DFT results

* aqueous conversion of [CoCl2(H2O)4] (octahedral, quartet) to [CoCl2(H2O)2] (tetrahedral, quartet), balanced by liquid water: r2SCAN-D4/SMD//B3LYP-D4 with no outer waters (remark: not checked against measurements) standard Gibbs energy change at 25 °C -1.1 kJ/mol